r²SCAN+rVV10 gives a 4-layer stack of MoSi2N4 in AbBcBbA BcCaCcB CaAbAaC BcCaCcB stacking (sites lettered from the bottom, anions in capitals) (remark: not checked against measurements) a mean electrostatic potential at the atomic positions in layer 2 referenced to that in layer 1 (bottom layer counted first) of 132.9 mV, an interlayer charge transfer (electrons moving from layer 1 up to layer 2) of -2.64 ×10¹² cm⁻², a mean electrostatic potential at the atomic positions in layer 3 referenced to that in layer 2 (bottom layer counted first) of 128.9 mV, an interlayer charge transfer (electrons moving from layer 2 up to layer 3) of -2.67 ×10¹² cm⁻², a mean electrostatic potential at the atomic positions in layer 4 referenced to that in layer 3 (bottom layer counted first) of -129.5 mV and an interlayer charge transfer (electrons moving from layer 3 up to layer 4) of 2.64 ×10¹² cm⁻².